{"compound": "monoclinic ZnSc2GeN4", "space_group": "Pm", "method": "r2SCAN meta-GGA", "mean distance from the Sc site to its 4 nearest neighbours [Å]": 2.071}